Calculated properties

We ran G0W0@r²SCAN (with r²SCAN's spin-orbit coupling added) on W4Li2O8I3Br7 in P-1 and found that its computed minimum direct band gap (G0W0+SOC) is 1.47 eV and its lowest direct bandgap relative to the fundamental bandgap (one-shot GW with spin-orbit interaction) is 0.22 eV.
When Ni2In-type cesium platinide is calculated with G0W0@r²SCAN (with r²SCAN's spin-orbit coupling added), the computed minimum direct band gap (G0W0+SOC) is 1.57 eV and the lowest direct bandgap relative to the fundamental bandgap (one-shot GW with spin-orbit interaction) is 0.34 eV.
We ran G0W0@r²SCAN (with r²SCAN's spin-orbit coupling added) on Ga2SiPo in I-42d and found that its computed minimum direct band gap (G0W0+SOC) is 0.57 eV and its lowest direct bandgap relative to the fundamental bandgap (one-shot GW with spin-orbit interaction) is 0.00 eV.
We ran G0W0@r²SCAN (with r²SCAN's spin-orbit coupling added) on PtZrGe in P63mc and found that its computed minimum direct band gap (G0W0+SOC) is 0.62 eV and its lowest direct bandgap relative to the fundamental bandgap (one-shot GW with spin-orbit interaction) is 0.21 eV.
We ran G0W0@r²SCAN (with r²SCAN's spin-orbit coupling added) on magnesium orthostannate in Cmmm and found that its computed minimum direct band gap (G0W0+SOC) is 6.15 eV and its lowest direct bandgap relative to the fundamental bandgap (one-shot GW with spin-orbit interaction) is 0.38 eV.
We ran G0W0@r²SCAN (with r²SCAN's spin-orbit coupling added) on HgGe3Si4As2 in P-3m1 and found that its computed minimum direct band gap (G0W0+SOC) is 1.20 eV and its lowest direct bandgap relative to the fundamental bandgap (one-shot GW with spin-orbit interaction) is 0.27 eV.
We ran G0W0@r²SCAN (with r²SCAN's spin-orbit coupling added) on Sr8As5Br in I-4 and found that its computed minimum direct band gap (G0W0+SOC) is 2.19 eV and its lowest direct bandgap relative to the fundamental bandgap (one-shot GW with spin-orbit interaction) is 0.00 eV.
We ran G0W0@r²SCAN (with r²SCAN's spin-orbit coupling added) on LiAlSe2 in P-4m2 and found that its computed minimum direct band gap (G0W0+SOC) is 4.15 eV and its lowest direct bandgap relative to the fundamental bandgap (one-shot GW with spin-orbit interaction) is 0.00 eV.
When Mo2SiSe2S4 in C2/m is calculated with G0W0@r²SCAN (with r²SCAN's spin-orbit coupling added), the computed minimum direct band gap (G0W0+SOC) is 1.06 eV and the lowest direct bandgap relative to the fundamental bandgap (one-shot GW with spin-orbit interaction) is 0.00 eV.
When ScSbO3 in R-3 is calculated with G0W0@r²SCAN (with r²SCAN's spin-orbit coupling added), the computed minimum direct band gap (G0W0+SOC) is 6.32 eV and the lowest direct bandgap relative to the fundamental bandgap (one-shot GW with spin-orbit interaction) is 0.77 eV.
We ran G0W0@r²SCAN (with r²SCAN's spin-orbit coupling added) on Sr2H2O in P-3m1 and found that its computed minimum direct band gap (G0W0+SOC) is 5.63 eV and its lowest direct bandgap relative to the fundamental bandgap (one-shot GW with spin-orbit interaction) is 1.22 eV.
When Cd2YKTe4 in P-3m1 is calculated with G0W0@r²SCAN (with r²SCAN's spin-orbit coupling added), the computed minimum direct band gap (G0W0+SOC) is 2.08 eV and the lowest direct bandgap relative to the fundamental bandgap (one-shot GW with spin-orbit interaction) is 0.00 eV.
We ran G0W0@r²SCAN (with r²SCAN's spin-orbit coupling added) on HgAg2SiTeS3 in Cm and found that its computed minimum direct band gap (G0W0+SOC) is 1.40 eV and its lowest direct bandgap relative to the fundamental bandgap (one-shot GW with spin-orbit interaction) is 0.20 eV.
We ran G0W0@r²SCAN (with r²SCAN's spin-orbit coupling added) on Ge4Si5O18 in C2 and found that its computed minimum direct band gap (G0W0+SOC) is 8.44 eV and its lowest direct bandgap relative to the fundamental bandgap (one-shot GW with spin-orbit interaction) is 0.12 eV.
We ran G0W0@r²SCAN (with r²SCAN's spin-orbit coupling added) on NaCaI3 in Fddd and found that its computed minimum direct band gap (G0W0+SOC) is 6.02 eV and its lowest direct bandgap relative to the fundamental bandgap (one-shot GW with spin-orbit interaction) is 0.00 eV.
When Mo3Te2Se4 in Cm is calculated with G0W0@r²SCAN (with r²SCAN's spin-orbit coupling added), the computed minimum direct band gap (G0W0+SOC) is 1.37 eV and the lowest direct bandgap relative to the fundamental bandgap (one-shot GW with spin-orbit interaction) is 0.17 eV.
When Hg2GeTe4 in Pc is calculated with G0W0@r²SCAN (with r²SCAN's spin-orbit coupling added), the computed minimum direct band gap (G0W0+SOC) is 0.68 eV and the lowest direct bandgap relative to the fundamental bandgap (one-shot GW with spin-orbit interaction) is 0.00 eV.
When TiGeO4 in Cmmm is calculated with G0W0@r²SCAN (with r²SCAN's spin-orbit coupling added), the computed minimum direct band gap (G0W0+SOC) is 3.20 eV and the lowest direct bandgap relative to the fundamental bandgap (one-shot GW with spin-orbit interaction) is 0.00 eV.
We ran G0W0@r²SCAN (with r²SCAN's spin-orbit coupling added) on W2SnTi2PbO12 in Pc and found that its computed minimum direct band gap (G0W0+SOC) is 3.12 eV and its lowest direct bandgap relative to the fundamental bandgap (one-shot GW with spin-orbit interaction) is 0.01 eV.
When rutile GeO2 in P42/mnm is calculated with G0W0@r²SCAN (with r²SCAN's spin-orbit coupling added), the computed minimum direct band gap (G0W0+SOC) is 4.50 eV and the lowest direct bandgap relative to the fundamental bandgap (one-shot GW with spin-orbit interaction) is 0.00 eV.
When Mo2NbLa2TlO12 in P4/nbm is calculated with G0W0@r²SCAN (with r²SCAN's spin-orbit coupling added), the computed minimum direct band gap (G0W0+SOC) is 5.06 eV and the lowest direct bandgap relative to the fundamental bandgap (one-shot GW with spin-orbit interaction) is 0.49 eV.
When rhombohedral BiI3 in R-3 is calculated with G0W0@r²SCAN (with r²SCAN's spin-orbit coupling added), the computed minimum direct band gap (G0W0+SOC) is 2.45 eV and the lowest direct bandgap relative to the fundamental bandgap (one-shot GW with spin-orbit interaction) is 0.05 eV.
We ran G0W0@r²SCAN (with r²SCAN's spin-orbit coupling added) on Cd3MgTe4 in Amm2 and found that its computed minimum direct band gap (G0W0+SOC) is 1.96 eV and its lowest direct bandgap relative to the fundamental bandgap (one-shot GW with spin-orbit interaction) is 0.00 eV.
We ran G0W0@r²SCAN (with r²SCAN's spin-orbit coupling added) on cubic zinc sulphide and found that its computed minimum direct band gap (G0W0+SOC) is 3.71 eV and its lowest direct bandgap relative to the fundamental bandgap (one-shot GW with spin-orbit interaction) is 0.00 eV.
When K2SnSi3O9·H2O in P21/c is calculated with G0W0@r²SCAN (with r²SCAN's spin-orbit coupling added), the computed minimum direct band gap (G0W0+SOC) is 7.61 eV and the lowest direct bandgap relative to the fundamental bandgap (one-shot GW with spin-orbit interaction) is 0.07 eV.
When SnGeS2 in P21 is calculated with G0W0@r²SCAN (with r²SCAN's spin-orbit coupling added), the computed minimum direct band gap (G0W0+SOC) is 2.27 eV and the lowest direct bandgap relative to the fundamental bandgap (one-shot GW with spin-orbit interaction) is 0.08 eV.
When tin diselenide in R-3m is calculated with G0W0@r²SCAN (with r²SCAN's spin-orbit coupling added), the computed minimum direct band gap (G0W0+SOC) is 1.64 eV and the lowest direct bandgap relative to the fundamental bandgap (one-shot GW with spin-orbit interaction) is 0.37 eV.
When trirutile zinc tantalate is calculated with G0W0@r²SCAN (with r²SCAN's spin-orbit coupling added), the computed minimum direct band gap (G0W0+SOC) is 4.77 eV and the lowest direct bandgap relative to the fundamental bandgap (one-shot GW with spin-orbit interaction) is 0.00 eV.
We ran G0W0@r²SCAN (with r²SCAN's spin-orbit coupling added) on GaAlO3 in R-3 and found that its computed minimum direct band gap (G0W0+SOC) is 7.29 eV and its lowest direct bandgap relative to the fundamental bandgap (one-shot GW with spin-orbit interaction) is 0.16 eV.
When magnesium indium telluride in R-3m is calculated with G0W0@r²SCAN (with r²SCAN's spin-orbit coupling added), the computed minimum direct band gap (G0W0+SOC) is 1.26 eV and the lowest direct bandgap relative to the fundamental bandgap (one-shot GW with spin-orbit interaction) is 0.00 eV.
When CaZn2Ga2P4 in R-3m is calculated with G0W0@r²SCAN (with r²SCAN's spin-orbit coupling added), the computed minimum direct band gap (G0W0+SOC) is 1.07 eV and the lowest direct bandgap relative to the fundamental bandgap (one-shot GW with spin-orbit interaction) is 0.12 eV.
When PtSiS in P213 is calculated with G0W0@r²SCAN (with r²SCAN's spin-orbit coupling added), the computed minimum direct band gap (G0W0+SOC) is 2.15 eV and the lowest direct bandgap relative to the fundamental bandgap (one-shot GW with spin-orbit interaction) is 0.21 eV.